Ti7C3N4 (R3m), +0.75% biaxial strain in the (11-20) plane
functional: PET-MAD-S 1.6 (machine-learned potential)
strain energy per atom: 1.863 meV atom⁻¹
avg. in-plane stress (+ = tension): 3.952 GPa

MgCuO2 (P4mm), at 8 GPa
functional: rev-vdW-DF2
remark: doubtful
electronic density of states near the Fermi level (within about 0.4 eV): 0.236 states/eV per atom

Ta5P6 (P63/mcm), +3% axial strain along [11-20] at fixed cross-section
functional: PET-OMat-S (machine-learned potential)
strain energy per atom: 7.942 meV atom⁻¹
tension-positive uniaxial stress: 4.892 GPa

Na3SbSeS3 (R3m), -2.25% biaxial strain in the (0001) plane
functional: DFT (PBE)
remark: doubtful
average electron effective mass: 0.83 m₀

Fe3CoNi2 (C2/m), +3% (001) biaxial strain
functional: SevenNet-0 (machine-learned potential)
mean atomic volume: 11.6 Å^3/atom

HfSnS2Se2, two-dimensional (2D) nanosheet
functional: HSE06 hybrid DFT
computed smallest direct gap: 1.666 eV

Ta2Nb3C5 (Immm), ε_[100] = +1.5%, uniaxial
functional: r2SCAN meta-GGA
a: 3.209 Å
unit-cell parameter b: 4.474 Å
cell length c: 15.74 Å
mass per unit volume: 10.30 g/cm³
avg. NN distance rNN: 2.235 Å
shortest Ta–neighbor distance in the first coordination shell: 2.231 Å

GeHf2N4 (Pm)
functional: HSE06@PBE
computed smallest direct gap: 2.593 eV

SrTl (Pm-3m)
functional: DFT-LDA
remark: without LO-TO splitting
highest-frequency Γ mode without LO–TO splitting: 98 cm-1

W2Se3Te (P3m1), +2% (0001) biaxial strain
functional: optB88-vdW
reciprocal of the direction-averaged inverse hole effective mass: 0.771 m₀

SbPbAsO6 (P312)
functional: MACE-MPA-0 (machine-learned potential)
mean atomic volume: 14.3 Å^3/atom

TiTa3O8 (P2/m)
functional: rVV10
E_f: -2.91 eV per atom

La2PtAuAl6 (Cm)
functional: r2SCAN meta-GGA
computed band gap: 0.00 eV

CdFeO2 (P4/mmm)
functional: DFT (PBEsol)
mass per unit volume: 7.256 g/cm³
avg. NN distance rNN: 2.051 Å
a: 3.821 Å
cell length c: 3.138 Å
average distance from the Cd site to its 8 nearest neighbors: 2.472 Å

Cd3MgZn2O6 (P31m), +1% axial strain along [11-20] at fixed cross-section
functional: r2SCAN meta-GGA
avg. NN distance rNN: 2.023 Å
shortest O–neighbor distance in the first coordination shell: 1.944 Å
distance from O to its farthest first-shell neighbor: 2.207 Å

W3MoS2Se6 (Pm), +4.5% axial strain along [010] at fixed cross-section
functional: PBE+D3(BJ)
reciprocal of the direction-averaged inverse hole effective mass: 0.744 m₀
strain energy per atom: 21.75 meV atom⁻¹
tension-positive uniaxial stress: 7.837 GPa

In2GaTe2Se (Immm), +3% axial strain along [010] at fixed cross-section
functional: DFT (PBEsol)
electronic density of states near the Fermi level (within about 0.2 eV): 0.358 states/eV per atom
strain energy per atom: 5.849 meV atom⁻¹
tension-positive uniaxial stress: 2.185 GPa

ThTc2Si2 (I4/mmm), +1.6% (001) biaxial strain
functional: optB86b-vdW
electronic density of states near the Fermi level (within about 0.2 eV): 0.925 states/eV per atom
avg. in-plane stress (+ = tension): 1.343 GPa

InGaZnO4 (Imma)
functional: DFT (PBEsol)
E_f: -1.71 eV per atom

zinc-blende InSb
functional: r2SCAN meta-GGA
energy relative to the P4/mmm phase: -392.7 meV atom⁻¹

BN (P63/mmc), +2.4% (0001) biaxial strain
functional: r2SCAN meta-GGA
computed band gap: 4.01 eV
observed: unstrained BN (hexagonal, P63/mmc): band gap = 6.4 eV (approximate)

BaCaZr2O6 (I-42m)
functional: r2SCAN meta-GGA
average electron effective mass: 1.00 m₀

HgMnSbO4 (P4322)
functional: PBE+U
E_f: -1.41 eV per atom

Ni6SbTe2 (I4mm)
functional: DFT-LDA
electronic density of states near the Fermi level (within about 0.2 eV): 0.686 states/eV per atom